Calculations on RuPSe [P2$_1$/c] (pressure: 9 GPa) with PBEsol (remark: without LO-TO splitting) yield a highest-frequency Γ mode without LO–TO splitting of 423 1/cm.
With HSE06, we obtain for ordered CdS$_{0.2}$Se$_{0.2}$Te$_{0.6}$ [R3m] a theoretical band gap E$_g$ of 0.98 eV.
With r2SCAN+D3(BJ), we obtain for SnCl$_4$ [C2/c] (pressure: 3 GPa) a lowest optical phonon frequency at Γ (imaginary shown as negative) of 50.47 1/cm.
With rev-vdW-DF2, we obtain for PtTeCl2 [P-1] (remark: doubtful) an incompressibility of 41 GPa.
With TM, we obtain for SrNi$_2$B$_2$N [I4/mmm] an atomic volume of 11.1 Å³/atom.
With r²SCAN, we obtain for Y$_3$RhIn$_2$Al$_3$ [P$\bar{6}$2m] (remark: doubtful) a mean density of states in a window of roughly ±0.2 eV centred on E$_F$ of 0.361 states/eV per atom.
Calculations on Ti2TaMo3 [P3m1] with EAM (force field) yield a lowest optical phonon frequency at Γ (imaginary shown as negative) of 121.2 1/cm.
Calculations on TiSiC$_2$ [P$\bar{4}$m2] (ε_[110] = -1.5%, uniaxial) with r²SCAN yield a lattice parameter along the a axis of 3.182 angstrom, a lattice parameter c of 4.630 angstrom, a theoretical density of 3.542 g cm⁻³, an average nearest-neighbor distance of 1.940 angstrom, a minimum first-shell distance around Ti of 2.028 angstrom and a longest Ti–neighbour distance in the first coordination sphere of 2.028 angstrom.
With PET-OMat-S (machine-learned potential), we obtain for akimotoite (MgSiO$_3$) a lowest optical phonon frequency at Γ (imaginary shown as negative) of 267.0 1/cm.
Calculations on PbSnSSe [R3m] (+2.4% biaxial strain in (0001), no Poisson relaxation) with PET-OMat-S (machine-learned potential) (remark: without LO-TO splitting) yield a highest-frequency Γ mode without LO–TO splitting of 205 1/cm.
Calculations on InRhTe2 [R-3m] with MACE-MPA-0 (machine-learned potential) yield an E$_{form}$ of -0.25 eV/atom.
With LDA, we obtain for Pb7Sn3 [C2/m] (+2% biaxial strain in the (001) plane) an atomic volume of 28.9 Å³/atom.
With LDA, we obtain for MgYCu$_4$ [F$\bar{4}$3m] an atomic volume of 14.5 Å³/atom.
With r²SCAN, we obtain for Ba2La2O2Se2S [C2/m] (remark: doubtful) a directionally averaged hole effective mass (harmonic mean) of 1.432 m_0.
Calculations on AuCuAg [P3m1] with MACE-MPA-0 (machine-learned potential) yield an E$_{form}$ of 0.04 eV/atom.
With r2SCAN+D3(BJ), we obtain for TaNb$_6$VSe$_4$ [I4mm] a mean density of states in a window of roughly ±0.4 eV centred on E$_F$ of 0.552 states/eV per atom, a frequency of the highest optical mode at Γ in the computed cell of 276.0 1/cm and an energy of mixing ΔE$_{mix}$ (reference states: TaNb$_3$Se$_2$ and Nb$_3$VSe$_2$, both in space group P4mm) of 8.492 meV/atom.